[r²SCAN] Zr3AuC2 (space group #194): g(EF) = 0.52 per eV per atom
[r²SCAN] MgNi2In2 (space group #59): g(EF) = 0.51 per eV per atom
[r²SCAN] SrMg6Ga4 (space group #187): g(EF) = 0.29 per eV per atom
[r²SCAN] Sc4Rh (space group #87): g(EF) = 0.79 per eV per atom
[r²SCAN] PrNi2In (space group #51): g(EF) = 0.55 per eV per atom
[r²SCAN] NiIr (space group #51): g(EF) = 1.20 per eV per atom
[r²SCAN] MgNiAl9 (space group #194): g(EF) = 0.30 per eV per atom
[r²SCAN+rVV10] LaInSnBi (space group #47): g(EF) = 0.47 per eV per atom
[r²SCAN+rVV10] Ba2SiS (space group #63): g(EF) = 0.21 per eV per atom
[r²SCAN] Hf4Ti2In3N3 (space group #15): g(EF) = 0.42 per eV per atom
[r²SCAN] RhPt8Ga6 (space group #148): g(EF) = 0.37 per eV per atom
[r²SCAN] Hf2Nb2Au (space group I4/mmm): g(EF) = 0.74 per eV per atom
[r²SCAN] Au5In6 (space group C2/m): g(EF) = 0.39 per eV per atom
[r²SCAN] RuIrPdPt (space group #99): g(EF) = 0.88 per eV per atom
[r²SCAN] Ca2TiRh5B2 (space group #127): g(EF) = 0.29 per eV per atom
[r²SCAN] ZrRu3Ga2 (space group P4/mmm): g(EF) = 0.55 per eV per atom
[r²SCAN] Y3Ni2Al9 (space group #71): g(EF) = 0.37 per eV per atom
[r²SCAN] FeRhPd2 (space group #59): g(EF) = 0.64 per eV per atom
[r²SCAN] GaOsO4 (space group #109): g(EF) = 0.031 per eV per atom
[r²SCAN] Hf8Sb2As (space group C2/m): g(EF) = 0.63 per eV per atom
[r²SCAN+rVV10] indium bismuthide (InBi) (space group #225): g(EF) = 0.61 per eV per atom
[r²SCAN] MnPd7 (space group #225): g(EF) = 1.10 per eV per atom
[r²SCAN] Sc8Ni2Al (space group #12): g(EF) = 0.81 per eV per atom
[r²SCAN] CaScIn (space group P63/mmc): g(EF) = 0.16 per eV per atom
[r²SCAN] V2Co2Zn (space group #127): g(EF) = 0.50 per eV per atom
[r²SCAN] La2Cr2C3 (space group #12): g(EF) = 0.42 per eV per atom
[r²SCAN] La3Cu4P4O2 (space group #139): g(EF) = 0.27 per eV per atom
[r²SCAN] Ti4C2ON (space group P2/m): g(EF) = 0.36 per eV per atom
[r²SCAN] Zr4InC2Se (space group #187): g(EF) = 0.18 per eV per atom
[r²SCAN] Hf6Zn5Al (space group #71): g(EF) = 0.40 per eV per atom
[r²SCAN] Cr3Ni5 (space group #65): g(EF) = 0.95 per eV per atom
[r²SCAN+rVV10] TlCoPaSe3 (space group #63): g(EF) = 0.20 per eV per atom